the gas-phase reaction VEt4 + H2O → VEt3(OH) + C2H6 by transition-state theory on r²SCAN-D4//PBE0-D3(BJ) (remark: not checked against measurements; the barrier from the reactants' complex may be much higher) => log10 of the effective first-order rate constant in s⁻¹ for 100 Pa of coreactant at 200 °C -0.6, log10 of the effective first-order rate constant in s⁻¹ for 100 Pa of coreactant at 300 °C -0.1, log10 of the effective first-order rate constant in s⁻¹ for 100 Pa of coreactant at 400 °C 0.2
gas-phase reaction HfCp2Cl2 + NH3 → HfCpCl2(NH2) + CpH by transition-state theory on CCSD(T)//PBE0-D3(BJ) (remark: not checked against measurements; the barrier from the reactants' complex may be much higher) => log10 of the effective first-order rate constant in s⁻¹ for 100 Pa of coreactant at 200 °C -12.4, log10 of the effective first-order rate constant in s⁻¹ for 100 Pa of coreactant at 300 °C -9.8, log10 of the effective first-order rate constant in s⁻¹ for 100 Pa of coreactant at 400 °C -7.9
gas-phase reaction InMe2(OiPr) + HF → InMeF(OiPr) + CH4 by transition-state theory on ωB97M-V//PBE0-D3(BJ) (remark: not checked against measurements; the barrier from the reactants' complex may be much higher) => log10 of the effective first-order rate constant in s⁻¹ for 100 Pa of coreactant at 200 °C -0.1, log10 of the effective first-order rate constant in s⁻¹ for 100 Pa of coreactant at 300 °C 0.4, log10 of the effective first-order rate constant in s⁻¹ for 100 Pa of coreactant at 400 °C 0.7
gas-phase reaction PdCp(allyl) + H2 → Pd(allyl)H + CpH by transition-state theory on ωB97M-V//PBE0-D3(BJ) (remark: not checked against measurements; the saddle lies below the separated products; oxidative addition wasn't searched) => log10 of the effective first-order rate constant in s⁻¹ for 100 Pa of coreactant at 200 °C -7.8, log10 of the effective first-order rate constant in s⁻¹ for 100 Pa of coreactant at 300 °C -5.8, log10 of the effective first-order rate constant in s⁻¹ for 100 Pa of coreactant at 400 °C -4.3
the gas-phase reaction Ga(iPr-amd)3 + H2O → Ga(OH)(iPr-amd)2 + HiPr-amd, iPr-amd: N,N'-diisopropylacetamidinato by transition-state theory on r²SCAN-D4//PBE0-D3(BJ) (remark: not checked against measurements; the barrier from the reactants' complex may be much higher) => log10 of the effective first-order rate constant in s⁻¹ for 100 Pa of coreactant at 200 °C -1.8, log10 of the effective first-order rate constant in s⁻¹ for 100 Pa of coreactant at 300 °C -1.2, log10 of the effective first-order rate constant in s⁻¹ for 100 Pa of coreactant at 400 °C -0.7
the gas-phase reaction Y(MeCp)3 + H2O → Y(MeCp)2(OH) + MeCpH by transition-state theory on r²SCAN-D4//PBE0-D3(BJ) (remark: not checked against measurements; the saddle lies below the separated products; the barrier from the reactants' complex may be much higher) => log10 of the effective first-order rate constant in s⁻¹ for 100 Pa of coreactant at 200 °C 4.2, log10 of the effective first-order rate constant in s⁻¹ for 100 Pa of coreactant at 300 °C 4.0, log10 of the effective first-order rate constant in s⁻¹ for 100 Pa of coreactant at 400 °C 3.8
gas-phase reaction Co(MeCp)(chd) + H2 → CoH(chd) + MeCpH, chd: 1,3-cyclohexadiene by transition-state theory on CCSD(T)//PBE0-D3(BJ) (remark: not checked against measurements; the saddle lies below the separated products; a large T1 diagnostic; the products need a change of spin; oxidative addition wasn't searched) => log10 of the effective first-order rate constant in s⁻¹ for 100 Pa of coreactant at 200 °C -18.7, log10 of the effective first-order rate constant in s⁻¹ for 100 Pa of coreactant at 300 °C -14.8, log10 of the effective first-order rate constant in s⁻¹ for 100 Pa of coreactant at 400 °C -12.0
gas-phase reaction HfCp2Cl2 + H2O → HfCp2Cl(OH) + HCl by transition-state theory on CCSD(T)//PBE0-D3(BJ) (remark: not checked against measurements; the saddle lies below the separated products; the barrier from the reactants' complex may be much higher) => log10 of the effective first-order rate constant in s⁻¹ for 100 Pa of coreactant at 200 °C -1.8, log10 of the effective first-order rate constant in s⁻¹ for 100 Pa of coreactant at 300 °C -1.1, log10 of the effective first-order rate constant in s⁻¹ for 100 Pa of coreactant at 400 °C -0.6